ScHfRhZn (P4mm, tetragonal)
functional: r2SCAN
shear modulus: 41.3 GPa
Young's modulus: 111 GPa
Poisson ratio: 0.34
density: 9.26 g/cm³
hydrostatic bulk modulus: 117 GPa
universal anisotropy index: 2.3

Na4DySc3Te8 (R-3m, rhombohedral)
functional: HSE06
remark: 4f levels left out
calculated band gap with spin-orbit coupling: 1.18 eV

Ti3Ir2Cu (Cmmm, orthorhombic)
functional: r2SCAN
unscreened plasma energy of free electrons: 3.43 eV
least unscreened plasma energy over polarisations: 2.93 eV
lowest plasmon: 14.49 eV
sunlight absorbed by an opaque piece: 44 %
daylight through a 10 nm film: 26 %
width of hyperbolic range: 0.00 eV

LaY2In (Immm, orthorhombic)
functional: r2SCAN
wavelength (dip in reflectance): 420 nm
reflectance (dip in reflectance): 51 %

Li2MnInS4 (P2/m, monoclinic)
functional: r2SCAN
site moments (Mn): 3.87 μB

La3Ni2Si4 (C2/m, monoclinic)
functional: r2SCAN
permittivity at 633 nm (ε1): 1.9
permittivity at 633 nm (ε2): 16

Mg2CuGa (Cmcm)
functional: r2SCAN
width of hyperbolic range: 0.00 eV
mean interband ε2 from 800 to 2500 nm: 47

AgMg3Cl8 (C2/m, monoclinic)
functional: r2SCAN+rVV10 shifted to the HSE06 gap
refractive index at long wavelengths: 2.02
electronic permittivity: 4.07
refractive index at 589 nm: 1.42
birefringence at long wavelengths: 0.318
birefringence at 589 nm: 0.299
onset of direct absorption at 1 per μm: 1.44 eV

Y4PdSi3 (Pmm2)
functional: HSE06
calculated band gap: 0.00 eV

SrAlH4I (C2/m, monoclinic)
functional: r2SCAN
electrons per atom (filled shells, Al 3p): 1.8
band centre from the valence band top (filled shells, Al 3p): -2.44 eV
electrons per atom (filled shells, H 1s): 1.3
band centre from the valence band top (filled shells, H 1s): -2.62 eV
electrons per atom (filled shells, I 5p): 5.7
band centre from the valence band top (filled shells, I 5p): -1.04 eV

Mg3Ga6Al (Immm, orthorhombic)
functional: r2SCAN
bulk modulus: 58 GPa

CsKUF6 (P312, trigonal)
functional: r2SCAN+U shifted to the HSE06 gap
refractive index at long wavelengths: 1.41
electronic permittivity: 1.97
refractive index at 589 nm: 1.41
birefringence at long wavelengths: 0.016
birefringence at 589 nm: 0.017
Abbe number: 71

Ba3CoO4 (C2/c, monoclinic)
functional: r2SCAN+U
hole mass (at 12° from [10−1]): 3.3 m_e
hole mass (at 19° from [101]): 7.2 m_e
hole mass (along b): 18 m_e

LiAg3Pd3O8 (C2/m)
functional: r2SCAN shifted to the HSE06 gap
refractive index at 589 nm (at 37° from c): 3.13
refractive index at 589 nm (along b): 3.22
refractive index at 589 nm (at 10° from a): 3.28

Mg6PtAu (R-3m, rhombohedral)
functional: r2SCAN
states at the Fermi level per eV per atom of its element (Pt 5d): 0.13
states at the Fermi level per eV per atom of its element (Au 5d): 0.032

Rb2Al2Sb2O7 (P-3m1)
functional: r2SCAN
mean Bader basin volume (Rb): 25.1 Å³
mean Bader basin volume (Al): 3.6 Å³
mean Bader basin volume (Sb): 25.6 Å³
mean Bader basin volume (O): 18.0 Å³

La2CoIrN (P4/mmm, tetragonal)
functional: r2SCAN
sizes of spin moments (with spin-orbit coupling, Co): 1.59 μB
sizes of spin moments (with spin-orbit coupling, N): 0.16 μB

CsSnSbS3 (P2_1/m, monoclinic), 119Sn Mössbauer spectroscopy
functional: r2SCAN+rVV10
isomer shift against CaSnO3 or SnO2 (Sn): 3.42 mm/s
quadrupole splitting (Sn): 1.41 mm/s
field gradient Vzz (Sn): -17.0 ×10²¹ V/m²
field gradient's asymmetry (Sn): 0.00

MgInGaSe4 (I-4, tetragonal)
functional: r2SCAN+rVV10 shifted to the HSE06 gap
refractive index at 589 nm (across c): 2.60
refractive index at 589 nm (along c): 2.61

MnInTeO6 (Pc)
functional: r2SCAN+U
electron mass (at 11° from a): 2.0 m_e
electron mass (along b): 2.0 m_e
electron mass (at 11° from the normal to the ab plane): 3.6 m_e

Li2Ba6Pb3(P4O13)2(P2O7)2 (P-1)
functional: r2SCAN
electrons per atom (filled shells, P 3p): 1.1
band centre from the valence band top (filled shells, P 3p): -5.50 eV
electrons per atom (filled shells, O 2p): 5.1
band centre from the valence band top (filled shells, O 2p): -2.96 eV

CrRh2Zn (Fm-3m, cubic)
functional: r2SCAN
net magnetic moment: 0.00 μB per atom

V4MoAl (P4/mmm, tetragonal)
functional: r2SCAN
reflectance (450 nm): 52 %
reflectance (550 nm): 58 %
reflectance (633 nm): 62 %
reflectance (650 nm): 63 %

Ba2Co(AsO4)2 (P-1, triclinic)
functional: r2SCAN+U shifted to the HSE06 gap
onset of direct absorption at 1 per μm: 5.63 eV
calculated onset above band gap: 0.93 eV
onset of direct absorption at 10 per μm: 6.53 eV
direct absorption at 589 nm: 0.00 per μm
efficiency of an ideal solar cell 0.5 μm thick by direct absorption: 0.0 %

RhCuSb6 (C2/m, monoclinic)
functional: r2SCAN+rVV10
states at the Fermi level per eV per atom of its element (Rh 4d): 0.37
states at the Fermi level per eV per atom of its element (Cu 3d): 0.26
states at the Fermi level per eV per atom of its element (Sb 5s): 0.062
states at the Fermi level per eV per atom of its element (Sb 5p): 0.35

Ca2NiNb2O8 (C2/c, monoclinic)
functional: HSE06
calculated band gap: 4.45 eV

Rh2FeSb (I4/mmm)
functional: r2SCAN
net magnetic moment: 0.90 μB per atom
observed: Rh2FeSb (phase not stated): saturation moment per atom = 0.7 μB (77 K, in 7 kOe)

V4C2As (Pnma, orthorhombic)
functional: r2SCAN
states at the Fermi level per eV per atom of its element (V 3d): 0.85
states at the Fermi level per eV per atom of its element (C 2p): 0.064
states at the Fermi level per eV per atom of its element (As 4s): 0.012
states at the Fermi level per eV per atom of its element (As 4p): 0.093

Li3BS3 (Pnma, orthorhombic)
functional: r2SCAN
field gradient Vzz (B): 2.72 ×10²¹ V/m²
field gradient's asymmetry (B): 0.01
quadrupole coupling size (B): 2.67 MHz
highest NQR line (B): 1.34 MHz

SrCmAtO6 (P-31c, trigonal)
functional: r2SCAN
volume: 16.6 Å³ per atom

SrCoRuP2 (I-4m2, tetragonal)
functional: r2SCAN
colour CIELAB (L*): 71
colour CIELAB (a*): 1
colour CIELAB (b*): 1
colour CIELAB (C*): 2

Hf2Zr3Al (Pmc21)
functional: r2SCAN
calculated band gap with spin-orbit coupling: 0.00 eV